At the r²SCAN+rVV10 level, gaseous GaH2F shows an E_dim per dimer (negative = bound) of -1.85 eV. At the RPBE//r²SCAN+rVV10 level, gaseous Al(C2H5)3 (remark: only r2SCAN+rVV10 has a lab check's verdict) shows an E_dim per dimer (negative = bound) of -0.08 eV. At the r²SCAN+rVV10 level, gaseous InI3 shows an E_dim per dimer (negative = bound) of -1.11 eV.